{"compound": "a-HfO2 (6.7 OH/nm²)", "system": "reaction O-H* + HfI4 → O-HfI3* + HI at a full inhibitor layer of trimethoxy(propyl)silane (bound by Si(nPr)(OMe)3 + H* → SiC5H13O2* + CH4O; 2.5 per nm²), 1.19 nm² cell", "method": "r2SCAN+rVV10", "remark": "not checked against measurements; one patch of a glass that a learned potential made", "ΔE, separated reactants → adsorbed products [eV]": -0.81}
{"compound": "(110)-oriented RuAl with a clean surface", "system": "etch step HCl(g) → Cl (on 2 Ru) + H (on 2 Ru) (HCl breaking its H-Cl bond), 1.00 nm² cell", "method": "r2SCAN+rVV10", "remark": "r2SCAN+rVV10's magnetism here may be an artefact", "change in zero-point energy on adsorption, before reaction [eV]": 0.04}
{"compound": "reaction Mo(N(CH3)2)4(g) + 2 SiH3N(CH3)2(g) → MoSi2(s) + 6 HN(CH3)2(g)", "method": "rev-vdW-DF2", "remark": "this method missed its lab check, putting depositions too far uphill", "reaction energy from total electronic energies [eV]": -2.91, "ΔG_rxn (200 °C, each gas at 1 bar) [eV]": -4.42, "ΔG_rxn (300 °C, each gas at 1 bar) [eV]": -4.82, "ΔG_rxn (400 °C, each gas at 1 bar) [eV]": -5.21}
{"compound": "Ir(CH2CCH2)(ads) → Ir(ads) + CH2CCH2(ads) on Ir(111)", "method": "harmonic transition-state theory on optB88-vdW//rev-vdW-DF2", "remark": "the same calculation in rev-vdW-DF2 missed its lab check on barriers", "log10 of the forward rate constant in s⁻¹ at 200 °C": 6.7, "log10 of the forward rate constant in s⁻¹ at 300 °C": 7.8, "log10 of the forward rate constant in s⁻¹ at 400 °C": 8.5, "log10(k_rev/s⁻¹) at 300 °C, per site at unit coverages": 9.3}